Calculated properties

With r²SCAN, we obtain for MgZnO₂ in space group Pmc2₁ doped to 1.3×10²¹ cm⁻³ with Mo on the Zn sublattice (6.25% of sites) (ordered alloy, periodic array of neutral dopants, at the undoped r2SCAN lattice, site symmetry 1, no spin-orbit coupling) (remark: not checked against measurements; another form is close in energy, and other methods may prefer it; dopant states pin the Fermi level, so the carrier count is an estimate) a calculated mean in-gap impurity-band position ⟨E_IB⟩ − E_VBM (majority spin) of 1.96 eV, a calculated bottom of the majority-spin impurity band in the band gap, measured from the valence band maximum of 1.87 eV, a calculated top of the majority-spin in-gap impurity band relative to the VBM of 2.05 eV, a fractional occupancy f of the majority-spin impurity band within the gap of 100 %, a degree of localisation on Mo of the majority-spin impurity band in the gap of 79 % and a contribution from the neighbours of Mo to the impurity band in the band gap (majority spin) of 15 %.
Calculations on cubic BN (F-43m) with C on 6.25% of the B sites (5.3×10²¹ cm⁻³) (periodic array of neutral dopants, at the undoped r2SCAN lattice, site symmetry 3m, no spin-orbit coupling) with TASK on r2SCAN geometries (remark: not checked against measurements; the valence band edge is ill-defined) yield a calculated mean in-gap impurity-band position ⟨E_IB⟩ − E_VBM (majority spin) of 3.62 eV, a calculated bottom of the majority-spin impurity band in the band gap, measured from the valence band maximum of 3.02 eV, a calculated top of the majority-spin in-gap impurity band relative to the VBM of 3.82 eV, a fractional occupancy f of the majority-spin impurity band within the gap of 100 %, a degree of localisation on C of the majority-spin impurity band in the gap of 46 % and a contribution from the neighbours of C to the impurity band in the band gap (majority spin) of 32 %.